Computed values

## Ta (space group Im-3m), interstitial B at the 1/2⟨111⟩ edge dislocation, Burgers vector 1/2⟨111⟩, line along ⟨112⟩, glide plane (110), one defect per 8.0 Å of line
DFT (PBEsol) results
distance between B and its closest neighboring atom in the bulk: 2.09 Å
q_Löwdin(B), bulk: -0.80 e

## elemental silicon (Si) (space group Fd-3m, cubic), B_Si at a Lomer edge dislocation, Burgers vector 1/2⟨110⟩, line along ⟨110⟩, glide plane (001), core structure: 5/7 ring, one defect per 15.4 Å of line
r2SCAN meta-GGA results
remark: the crystal between the cell's cores is strongly sheared
distance between boron and its closest atom in the bulk, charge -1: 2.08 Å
net charge on the boron atom from Löwdin population analysis, for the bulk defect with total charge -1: -0.76 e